r2SCAN+D3(BJ) run on BiZn2Ti2La4As3O4 (Fmm2) (remark: doubtful: it includes the strain energy of another functional's geometry) finished: mixing energy relative to La2TiZnAs2O2 and La2TiZnBi2O2 in the P-4m2 structure = 8.272 meV atom⁻¹